At the PBEsol level, Si: silicon with 2 C, 1 Ge and 1 H added, and 1 Si removed, in charge state −1, structure 1e8a7c shows an energy from the start of -0.55 eV.